IrLa2Zn (space group Amm2, no. 38) by r2SCAN meta-GGA -> nearest neighbours (Ir–Zn) 2.67 Å, nearest neighbours (La–Ir) 2.99 Å, nearest neighbours (La–Zn) 3.06 Å
Ag2K3NaSb2 (space group Pm, no. 6) by r2SCAN meta-GGA -> r2SCAN gap without the coupling 1.26 eV
As2NiZr (space group P4/nmm, no. 129) by r2SCAN meta-GGA -> field gradient Vzz (Zr) -1.96 ×10²¹ V/m², field gradient's asymmetry (Zr) 0.00, quadrupole coupling size (Zr) 8.35 MHz, highest NQR line (Zr) 2.50 MHz, field gradient Vzz (Ni) 2.78 ×10²¹ V/m², field gradient's asymmetry (Ni) 0.00
Ir3La8PTe4 (space group R-3m, no. 166) by r2SCAN+rVV10 -> unscreened plasma energy of free electrons 2.31 eV, least unscreened plasma energy over polarisations 2.10 eV, lowest plasmon 11.25 eV, sunlight absorbed by an opaque piece 63 %, daylight through a 10 nm film 37 %, width of hyperbolic range 0.00 eV
F2Mn3O4 (space group C2/m, no. 12) by r2SCAN+U -> volume 10.2 Å³ per atom
ordered Ga0.5Al0.5P (space group P-4m2, no. 115) by r2SCAN meta-GGA -> elastic constant (C11) 172 GPa, elastic constant (C12) 31.8 GPa, elastic constant (C13) 63.9 GPa, elastic constant (C33) 139 GPa, elastic constant (C44) 69.3 GPa, elastic constant (C66) 37.7 GPa
NiC2N4H2 (space group Pnnm) by r2SCAN meta-GGA -> shear modulus 17.9 GPa, Young's modulus 46.0 GPa, Poisson ratio 0.29, density 2.58 g/cm³, hydrostatic bulk modulus 35.6 GPa, universal anisotropy index 7.3
Ca3Co4As4 (space group I-43m) by r2SCAN meta-GGA -> states at the Fermi level per eV per atom of its element (Ca 3d) 0.12, states at the Fermi level per eV per atom of its element (Co 3d) 0.55, states at the Fermi level per eV per atom of its element (As 4s) 0.023, states at the Fermi level per eV per atom of its element (As 4p) 0.23
Al7Ca3Cu2 (space group R-3m, no. 166) by r2SCAN meta-GGA -> permittivity at 633 nm (ε1) -6.8, permittivity at 633 nm (ε2) 21
AlC2Hf4Zn (space group P-6m2, no. 187) by r2SCAN meta-GGA -> volume 16.4 Å³ per atom
VRu6Ga5 (space group Immm) by r2SCAN meta-GGA -> field gradient Vzz (V) 0.19 ×10²¹ V/m², field gradient's asymmetry (V) 0.12, quadrupole coupling size (V) 0.233 MHz, highest NQR line (V) 0.050 MHz
B6La5Mn2 (space group R-3m, no. 166) by r2SCAN meta-GGA -> mean Bader basin volume (La) 28.8 Å³, mean Bader basin volume (Mn) 16.2 Å³, mean Bader basin volume (B) 9.2 Å³
Tb(SeO3)Cl (space group Pnma) by r2SCAN meta-GGA -> electron mass (along b) 1.7 m_e, electron mass (along c) 9.5 m_e, electron mass (along a) 11 m_e
Hf9W4Fe (space group P63/mmc) by r2SCAN meta-GGA -> log moment slope with log volume 7.29, hydrostatic bulk modulus 144 GPa
AgF6Ir (space group C2/m, no. 12) by r2SCAN meta-GGA -> volume 15.0 Å³ per atom
AlMgSc2 (space group P4/mmm, no. 123) by r2SCAN meta-GGA -> field gradient Vzz (Sc) -0.12 ×10²¹ V/m², field gradient's asymmetry (Sc) 0.00, quadrupole coupling size (Sc) 0.613 MHz, highest NQR line (Sc) 0.131 MHz, field gradient Vzz (Mg) 0.79 ×10²¹ V/m², field gradient's asymmetry (Mg) 0.00